Computed values

formula; space group; method; result
Sr2PBr; #166; r2SCAN+rVV10; "mass density 3.79 g/cm³; energy relative to competing phases -57 meV per atom; cohesive energy (E_coh) 4.06 eV per atom"
CeRh2Ir; P4/mmm; DFT (PBE); "mass density 13.28 g/cm³; energy relative to competing phases 27 meV per atom; cohesive energy (E_coh) 6.37 eV per atom; total DOS at the Fermi energy 0.79 per eV per atom"